Computed values

Compound; Case; Functional; Remark; ⁷¹Ga quadrupole coupling constant (C_Q) [MHz]
a-InGaZnO4 at a low density of 5.53 g/cm³; "Ga atom (bonded to 5 O; 2.63 Å from the defect) at interstitial H (charge +1; as a hydroxyl; nearest metals In at 2.6 Å, Ga at 2.6 Å, In at 3.0 Å, Ga at 3.0 Å and Zn at 3.5 Å)"; LAK on r2SCAN geometries; "such values missed their lab check; a learned potential made the glass; includes a lasting rearrangement of the glass"; -18.0